- Ti₂NiPtGe₂ [P-4m2]: RPA@r2SCAN enthalpy of mixing ΔH_mix from the F-43m end members TiPtGe and TiNiGe 15.62 meV/atom